DFT results

| crystal | space group | system | functional | remark | result | expt. |
|---|---|---|---|---|---|---|
| PtCo3 | Pmmn | - | DFT-r2SCAN | - | shear modulus 97 GPa; Young's modulus 255 GPa | - |
| CsAg | I41md | (101) surface | DFT-r2SCAN | may be polar | surface energy 0.06 J/m2 | - |
| ZrY3O6 | R-3 | - | HSE06 with spin-orbit coupling | - | excess of the least direct gap over the band gap by HSE06 with spin-orbit coupling 0.63 eV; narrowing of HSE06's band gap by spin-orbit coupling 0.00 eV | - |
| SnGa2O3 | P-1 | - | r²SCAN+rVV10 | - | volume 13.3 Å³/atom | - |
| WPtCl6 | C2/m | - | DFT-r2SCAN | - | formation energy -0.86 eV/atom | - |
| BiSi2O4 | C2 | - | r²SCAN+rVV10 | the magnetic order is undecided | magnetisation 0.03 T; size of the spin polarisation at Fermi level 34 %; lead of parallel spins over the best other order 0.0 meV per magnetic atom | - |
| HfBiCl7(410) | Pmc2_1 | - | r²SCAN+rVV10 | - | surface energy 0.12 J/m2 | - |
| BiCrMg2 | P4mm | - | r²SCAN+rVV10 | - | largest atomic moment 3.21 μB; magnetisation 0.01 T; size of the spin polarisation at Fermi level 1 % | - |
| IrZr4Si4 | C2/m | - | DFT-r2SCAN | - | shear modulus 95 GPa; Young's modulus 239 GPa | - |
| Fe4N | R-3m | - | DFT-r2SCAN | the magnetic order is undecided | largest atomic moment 2.95 μB; magnetisation 2.37 T; size of the spin polarisation at Fermi level 34 %; lead of parallel spins over the best other order 1 meV per magnetic atom | Fe4N (Pm-3m): ordered moment 2 μB (for Fe, face-centre site); Fe4N (cubic, Pm-3m): saturation magnetisation 1.89 T (298 K) |
| InPtY | Pnma | - | DFT-r2SCAN | - | shear modulus 27 GPa; Young's modulus 75 GPa | - |
| Cu18Pd13Ni | Fm-3m | - | DFT-r2SCAN | the magnetic order is undecided | largest atomic moment 0.34 μB; magnetisation 0.01 T; size of the spin polarisation at Fermi level 16 % | - |
| Co4Zr12C11N(001) | Pmmm | - | DFT-PBEsol | - | surface energy 2.07 J/m2 | - |
| HfUGd2O8 | Pmm2 | - | DFT-r2SCAN | - | density 9.60 g/cm³; energy above competing phases 57 meV/atom; cohesive energy 7.20 eV/atom | - |
| LiCr4GaC2 | Pmma | - | DFT-r2SCAN | - | magnetic moment 0.00 μB/atom | - |
| CsBePO3F2 | P213 | - | DFT-r2SCAN | - | density 3.44 g/cm³; energy above competing phases -13 meV/atom; cohesive energy 5.16 eV/atom | - |